Crystal & Symmetry & Case & Method & Result \\
\hline
Ra2MgSb2 & Ibam & point defect V_Sb^0, cell size N_atoms = 30 & DFT-r2SCAN & greatest distance moved by any host atom 0.185 Å \\
Zr3Rh2PdAlIn2 & Amm2 & - & DFT-HSE06 & density of states N(E) averaged over approximately EF ± 0.4 eV 0.388 states/eV per atom \\
Sr3Pd2As3 & Cmcm & - & PET-MAD-S 1.6 (machine-learned potential) & atomic volume 24.6 Å^3/atom \\
Hg3ZnSTe3 & R3m & - & DFT-HSE06 & calculated maximum gap around the Fermi energy 0.545 eV; calculated energy separation between the highest filled and lowest empty states 0.545 eV \\